H in Mo with 10 ppm Ti at 55 °C | PBE with harmonic transition-state theory and trapping | log10 of the permeability in mol m⁻¹ s⁻¹ Pa^(−1/2): -18.62